Calculated properties

At the r2SCAN+rVV10 level, the reaction N-H* + GeH4 → N-GeH3* + H2 on amorphous Si3N4 with surface densities of 4.3 NH2 and 4.3 NH per nm² (1.16 nm² surface unit cell) (remark: one patch of a glass that a learned potential made; the slab has a lower form) shows a Bader charge of the reacting N atom at the transition state of -1.62 e and a Bader charge of the reacting Ge atom at the transition state of 1.52 e.